[ωB97X-D3(BJ)] gaseous SiMe3(OAc)⁺, doublet, cation of: (acetato)trimethylsilane: minimum C-Si-O angle = 80 deg, maximum C–Si–O valence angle = 152 deg, O–Si–O interatomic angle = 72 deg